1. Ge2 La2 Pd5 in P4/mmm, neutral Pd vacancy defect (12-fold site), periodic cell with 36 atoms: HSEsol average DOS within approximately ±0.4 eV of the Fermi level 0.372 states/eV per atom
2. As5 In6 P1 in R3, neutral As vacancy defect (site 1 of 3), periodic cell with 24 atoms: r²SCAN calculated largest E<sub>g</sub> near the Fermi energy 0.261 eV, calculated highest occupied to lowest unoccupied eigenvalue gap 0.000 eV
3. MnCr2O8 in P-3, sheet, 2 layers: HSE06 ionization potential (IP) 9.8 eV
4. purple plague (AuAl2) in Fm-3m, Ti substituting for Au, 1 in 8: MACE-MPA-0 (machine-learned potential) (remark: doubtful) substitution energy 2.9 eV
5. SrTeO4 in Pbcn, (001) surface, 7.6 Å film: TASK conduction band minimum below the vacuum level 3.2 eV
6. S4 Si1 Sn2 in Cm: HSE06 (remark: doubtful: the cells may differ in a second way, such as a distortion that only some of them made, so their differences needn't come from the stated change) electron effective mass m* 0.83 m_0
7. Ge1 Si11 Sn2 in Cm, In dopant on a Sn site (site 1 of 2), 1 in every 6 substituted: r2SCAN+rVV10 substitution energy 0.4 eV
8. NaBiF6 in R-3, neutral F interstitial, 32-atom cell, from the pure elements: LDA (remark: doubtful: it includes the strain energy of another functional's geometry) energy of formation 0.7 eV